First-principles data

compound, system, functional, mixing energy relative to isostructural Mo₂S₃Se and Mo₂S₃Te sheets [meV atom⁻¹]
ordered MoS₁.₅Te₀.₂₅Se₀.₂₅, 2D sheet, PBEsol, -1.160